Within r2SCAN meta-GGA, Au substituting for Hg in Rb6HgS4 in P63mc (1 in 4) is found to have a net magnetic moment of the simulation cell (spin only) of 1 μ_B and a largest local magnetic moment (spin contribution) of 0.263 μ_B.

Within r2SCAN meta-GGA, a Te-for-Br substitution in Sr₂H₂BrI in P4mm, No. 99 (1/4 substitution) is found to have a net magnetic moment of the simulation cell (spin only) of 1 μ_B and a largest local magnetic moment (spin contribution) of 0.591 μ_B.